According to DFT (r2SCAN), Os2Zr (P6_3/mmc) (r²SCAN geometry) has an average Fermi velocity of 2.95 ×10⁵ m/s.
According to r2SCAN + spin-orbit coupling, ε-zirconium dihydride (r²SCAN geometry) has an average Fermi velocity of 5.43 ×10⁵ m/s.
According to DFT (PBEsol), NiCuSb2 (P-3m1) (r2SCAN structure) has an average Fermi velocity of 8.84 ×10⁵ m/s.
At the r2SCAN + spin-orbit coupling level, δ-TaN (Fm-3m) (r2SCAN structure) (remark: the lattice has imaginary phonons at 295 K in one or more functionals) shows an average Fermi velocity of 10.8 ×10⁵ m/s.
According to hybrid DFT (HSE06), Ni2YGe2 (I4/mmm) (r²SCAN geometry) has an average Fermi velocity of 7.35 ×10⁵ m/s.
According to hybrid DFT (HSE06), AgSbTe2 (R-3m) (r2SCAN structure) (remark: without dispersion, so weakly bound layers or chains may lie too far apart; the lattice has imaginary phonons at 295 K in one or more functionals) has an average Fermi velocity of 4.39 ×10⁵ m/s.
At the hybrid DFT (HSE06) level, alpha-molybdenum monoboride (r²SCAN geometry) shows an average Fermi velocity of 7.46 ×10⁵ m/s.